{"formula": "Fe5Pt4Ni", "sg": "Pmmm", "xc": "optPBE-vdW", "near-Fermi-level density of states (DOS, window half-width ≈ 0.2 eV) [states/eV per atom]": 0.649, "spin polarization ratio near the Fermi energy [%]": -35.92, "maximum local spin moment [μ_B]": 2.799}
{"formula": "LaYRhCu", "sg": "F-43m", "case": "(110)-oriented surface, 12.3 Å thick layer", "xc": "r2SCAN+SOC", "near-Fermi-level density of states (DOS, window half-width ≈ 0.2 eV) [states/eV per atom]": 0.751}
{"formula": "Sr2AuIn3", "sg": "Cm", "case": "(010)-oriented surface, 7.3 Å thick layer", "xc": "PBEsol+D3(BJ)", "near-Fermi-level density of states (DOS, window half-width ≈ 0.2 eV) [states/eV per atom]": 0.705}
{"formula": "Sr2NbO4", "sg": "I4/mmm", "case": "(100)-oriented surface, 8.0 Å thick layer", "xc": "r2SCAN", "near-Fermi-level density of states (DOS, window half-width ≈ 0.2 eV) [states/eV per atom]": 0.332}
{"formula": "Ca2AlSi", "case": "thin (010)-oriented layer, thickness ≈ 11 Å, indices referred to the ordered cell, Sr substituted for the outermost Ca", "xc": "HSE06", "near-Fermi-level density of states (DOS, window half-width ≈ 0.2 eV) [states/eV per atom]": 0.327}
{"formula": "TiPt2Al4", "sg": "R-3m", "case": "(11-20)-oriented surface, 10.7 Å thick layer", "xc": "PBEsol", "near-Fermi-level density of states (DOS, window half-width ≈ 0.2 eV) [states/eV per atom]": 0.494, "maximum local spin moment [μ_B]": 0.000}
{"formula": "TaMo", "sg": "P4/nmm", "case": "(100)-oriented surface, 8.0 Å thick layer", "xc": "HSE06", "near-Fermi-level density of states (DOS, window half-width ≈ 0.2 eV) [states/eV per atom]": 0.624}
{"formula": "MgSc4AgZn2", "sg": "R-3m", "case": "(11-20)-oriented surface, 11.9 Å thick layer", "xc": "PBEsol", "near-Fermi-level density of states (DOS, window half-width ≈ 0.2 eV) [states/eV per atom]": 1.076}
{"formula": "Ba5AuAg4", "sg": "P4/mmm", "case": "(110) surface, 11.3 Å film", "xc": "r2SCAN", "near-Fermi-level density of states (DOS, window half-width ≈ 0.2 eV) [states/eV per atom]": 0.998}
{"formula": "VFe2Pt3", "case": "(110) film, about 8 Å thick ({110} on the underlying tetragonal axes)", "xc": "PBEsol", "remark": "doubtful", "near-Fermi-level density of states (DOS, window half-width ≈ 0.2 eV) [states/eV per atom]": 1.043, "spin polarization ratio near the Fermi energy [%]": -25.98, "maximum local spin moment [μ_B]": 3.082}
{"formula": "Zr3Sn", "sg": "Pm-3m", "case": "(111)-oriented surface, 12.7 Å thick layer", "xc": "PBEsol", "near-Fermi-level density of states (DOS, window half-width ≈ 0.2 eV) [states/eV per atom]": 1.175}
{"formula": "Ir2In3", "case": "thin (0001)-oriented layer, ca. 11 Å thick, outermost indium exchanged for zinc", "xc": "HSE06", "near-Fermi-level density of states (DOS, window half-width ≈ 0.2 eV) [states/eV per atom]": 0.310}
{"formula": "ZnAl", "sg": "P4/nmm", "case": "(100)-oriented surface, 12.7 Å thick layer", "xc": "HSE06", "near-Fermi-level density of states (DOS, window half-width ≈ 0.2 eV) [states/eV per atom]": 0.296}
{"formula": "ZrTe2", "sg": "P63mc", "case": "free-standing 2D crystal, 3L", "xc": "r2SCAN+rVV10", "near-Fermi-level density of states (DOS, window half-width ≈ 0.2 eV) [states/eV per atom]": 0.253}
{"formula": "Zr2CuZn6", "sg": "P-3m1", "case": "(10-10)-oriented surface, 9.3 Å thick layer", "xc": "r2SCAN+SOC", "near-Fermi-level density of states (DOS, window half-width ≈ 0.2 eV) [states/eV per atom]": 0.588}
{"formula": "BaAl2Ge2", "sg": "I4/mmm", "case": "(101) surface, 16.1 Å film", "xc": "EV93", "near-Fermi-level density of states (DOS, window half-width ≈ 0.2 eV) [states/eV per atom]": 0.265}
{"formula": "WCrB", "sg": "Immm", "case": "(100) surface, 9.1 Å film", "xc": "TASK", "near-Fermi-level density of states (DOS, window half-width ≈ 0.2 eV) [states/eV per atom]": 0.579}
{"formula": "Co3Zn2Ge2", "case": "thin (0001)-oriented layer, thickness ≈ 13 Å, indices referred to the ordered cell, Cd substituted for the outermost Zn", "xc": "PBEsol", "near-Fermi-level density of states (DOS, window half-width ≈ 0.2 eV) [states/eV per atom]": 0.684}
{"formula": "Ti5WGe2Si2", "sg": "Cmmm", "case": "(010)-oriented surface, 6.5 Å thick layer", "xc": "optB88-vdW", "near-Fermi-level density of states (DOS, window half-width ≈ 0.2 eV) [states/eV per atom]": 0.812}
{"formula": "W4Mn", "sg": "I4/m", "case": "(100) surface, 3.4 Å film", "xc": "PBEsol", "near-Fermi-level density of states (DOS, window half-width ≈ 0.2 eV) [states/eV per atom]": 0.997, "spin polarization ratio near the Fermi energy [%]": -17.23, "maximum local spin moment [μ_B]": 2.809}
{"formula": "CuIn4", "sg": "P4/nbm", "case": "(001)-oriented surface, 17.3 Å thick layer", "xc": "HSEsol", "near-Fermi-level density of states (DOS, window half-width ≈ 0.2 eV) [states/eV per atom]": 0.396}
{"formula": "OsOCl2", "sg": "Immm", "case": "free-standing 2D crystal, 3L", "xc": "BEEF-vdW", "near-Fermi-level density of states (DOS, window half-width ≈ 0.2 eV) [states/eV per atom]": 0.226}
{"formula": "MoNi2Zn", "case": "(110) film, about 7 Å thick", "xc": "BEEF-vdW", "near-Fermi-level density of states (DOS, window half-width ≈ 0.2 eV) [states/eV per atom]": 0.716}
{"formula": "LaNi2SnP", "sg": "P4/nmm", "xc": "r2SCAN", "near-Fermi-level density of states (DOS, window half-width ≈ 0.2 eV) [states/eV per atom]": 0.590}